DFT results

Calculations on Ti substituting for V in NaCaVO4 (Cmcm) (1 in 4) with DD-RSH-CAM yield a net spin moment of the cell of 1 μB.

Calculations on W on the Bi site (next to 3 S) in trigonal Bi3Te2S (No. 164) (W doping level: 4.17%) with r²SCAN+rVV10 yield a net spin moment of the cell of 3.001 μB and a largest spin moment on one atom of 1.291 μB.

Calculations on a neutral missing Zn atom (site 1 of 4) in orthorhombic Zn2SSe (No. 26) (calculated in a cell of 32 atoms) with GGA-PBEsol (remark: doubtful) yield a net spin moment of the cell of 0.219 μB and a largest spin moment on one atom of 0.053 μB.

Calculations on As on the O site (site 6 of 7) in monoclinic Zn2SeMoO7 (No. 4) (sublattice concentration 1/28) with r²SCAN+D3(BJ) yield a net spin moment of the cell of 1 μB and a largest spin moment on one atom of 0.409 μB.

Calculations on a neutral native K interstitial in trigonal CsKSeF6 (No. 149) (calculated in a cell of 27 atoms) with HSE yield a net spin moment of the cell of 1 μB and a largest spin moment on one atom of 0.187 μB.

With GGA-PBEsol, we obtain for a neutral missing Cd atom (site 7 of 7) in rhombohedral Cd7S3SeTe3 (No. 160) (calculated in a cell of 42 atoms) (remark: doubtful: the moment doesn't fit the electron count, so bands are partly filled on this k-mesh) a net spin moment of the cell of 0.535 μB and a largest spin moment on one atom of 0.123 μB.

With r²SCAN+rVV10, we obtain for neutral Sc on the Cr site in rhombohedral scandium chromium sulfide (ScCrS3) (No. 148) (calculated in a cell of 30 atoms) a net spin moment of the cell of 15 μB and a largest spin moment on one atom of 2.843 μB.

Calculations on Ba on the La site in monoclinic potassium actinium lanthanum sulfide (K2AcLaS4) (No. 10) (sublattice concentration 1/4) with r²SCAN (remark: doubtful: the moment doesn't fit the electron count, so bands are partly filled on this k-mesh) yield a net spin moment of the cell of 0.756 μB and a largest spin moment on one atom of 0.097 μB.

Calculations on a neutral native F interstitial in monoclinic VB2F8 (No. 12) (calculated in a cell of 33 atoms) with HLE16 yield a net spin moment of the cell of 7.999 μB and a largest spin moment on one atom of 2.876 μB.

Calculations on a neutral F vacancy (site 2 of 3) in BaTiF5 (C2/c) (42-atom cell) with PBEsol+U yield a net spin moment of the cell of 7 μB and a largest spin moment on one atom of 1.705 μB.

With r²SCAN, we obtain for a neutral interstitial F atom in triclinic Mg2CuAs2O8 (No. 2) (calculated in a cell of 26 atoms) a net spin moment of the cell of 1 μB and a largest spin moment on one atom of 0.696 μB.

With HSE, we obtain for a neutral missing Cs atom (site 1 of 2) in monoclinic cesium barium thorium sulfide (Cs2BaThS4) (No. 10) (calculated in a cell of 32 atoms) (remark: doubtful) a net spin moment of the cell of 1 μB.

Calculations on N substituting for O (4-fold site) in CaSc2MoO6 (R3) (1 in 24) with r²SCAN yield a net spin moment of the cell of 7 μB.

Calculations on Mo on the Li site in antifluorite Li2O (sublattice concentration 1/32) with r²SCAN+rVV10 yield a net spin moment of the cell of 5 μB and a largest spin moment on one atom of 3.387 μB.

Calculations on P on the O site (site 3 of 7) in monoclinic La2Zr2GeO9 (No. 12) (sublattice concentration 1/18) with optB86b-vdW yield a net spin moment of the cell of 1 μB and a largest spin moment on one atom of 0.330 μB.

With r²SCAN, we obtain for Se on the Cl site in monoclinic BaH2O7Cl2 (No. 15) (sublattice concentration 1/4) a net spin moment of the cell of 1 μB and a largest spin moment on one atom of 0.216 μB.